formula  symmetry  case  theory  remark  result
rhenium ditelluride  P-1  (001) facet  the study of adsorption in HSE06 (starting from r²SCAN+rVV10's structures)  -  adsorption energy E_ads of CO calculated with the HSE06 hybrid functional 0.00 eV
SrBe2BO4F  P31c  -  r2SCAN meta-GGA  -  shear modulus 112 GPa; Young's modulus of elasticity 275 GPa
BiAlB2O6  C2/c  -  G0W0 from r²SCAN (with r²SCAN's spin-orbit coupling added)  -  theoretical direct bandgap E_g,dir (G0W0 with SOC) 5.10 eV; theoretical G0W0+SOC direct–fundamental gap difference 0.14 eV
Ba3In2WO9  P-3m1  -  r2SCAN meta-GGA  -  crystal density 7.42 g/cm³; energy above the lowest-energy combination of other phases 8 meV per atom; cohesive energy of the solid 5.57 eV/atom
L12 Cu3Ag  Pm-3m  -  r²SCAN+rVV10  -  crystal density 9.72 g/cm³; energy above the lowest-energy combination of other phases 101 meV per atom; cohesive energy of the solid 3.79 eV/atom; electronic DOS g(E_F) 0.28 per eV per atom
Mn3GaN  Cmcm  -  r2SCAN meta-GGA  -  theoretical band gap 0.00 eV
LiSr15(O2)16  P1  -  r²SCAN0  the magnetic order is undecided  magnetic moment per atom 0.02 μB per atom
NiPd2GaSi2  Pnma  -  r2SCAN meta-GGA  -  theoretical band gap 0.00 eV
ordered ZnZr0.5Ti0.5N2  Pc  -  HSE06 hybrid DFT  -  E_f -0.99 eV/atom
Ca3Sn2Te4  R-3m  -  r2SCAN meta-GGA  -  magnetic moment per atom 0.00 μB per atom
lanthanum lutetium oxide  Pnma  -  r²SCAN+U, at the ground state's structure  -  estimated depth of the Ce³⁺ 5d level below the conduction band edge 0.58 eV
monoclinic strontium acetylide  -  -  derived from a search for surface states (r²SCAN)  may differ on a face or cut of like energy  fraction of the bulk semilocal band gap retained at the surface 89 %
RuSbAs  Pmn21  -  r²SCAN+rVV10  -  shear modulus 102 GPa; Young's modulus of elasticity 249 GPa
FrLaF4  Pnma  -  r2SCAN meta-GGA  -  crystal density 6.47 g/cm³; energy above the lowest-energy combination of other phases -2 meV per atom
Nd2Ni12P7  P-6  -  r2SCAN meta-GGA  -  shear modulus 78 GPa; Young's modulus of elasticity 204 GPa
Fe7In(P2O7)4  P1  -  r²SCAN+U  -  magnetic moment per atom 0.00 μB per atom